First-principles data

- ordered Ta0.5Nb0.5Mn [#123], keeping the HfNbMn2 lattice: DFT-PBEsol DOS within ~0.2 eV of E_F 0.315 states/eV per atom
- RuTa3 [#223]: LAK DOS within ~0.2 eV of E_F 0.613 states/eV per atom